First-principles data

| crystal | symmetry | system | theory | remark | result |
|---|---|---|---|---|---|
| diffusion of the pair of substitutional Ta and a vacancy on Si sites in bulk C11b MoSi2 | - | - | RPBE | not checked against measurements | activation energy for migration 1.15 eV |
| TaB2 | P6/mmm | interstitial Ti (Ti_i) diffusion | PBEsol on r²SCAN geometries | not checked against measurements | migration barrier within the (001) plane 1.67 eV; barrier to long-range 3D migration 1.82 eV; solution energy at the highest saddle point, relative to bulk Ti 10.99 eV; E_int − E_min, with E_int for the true interstitial and E_min for the lowest-energy form, on a host site 0.60 eV; direct interstitial hopping barrier (no intermediate substitutional configuration) 1.07 eV |